Computed values

Crystal, Symmetry, Method, Formation energy from the elements [eV/atom]
ZrTi2AlIn2, "I4/mmm, No. 139", PET-OMat-S (machine-learned potential), -0.3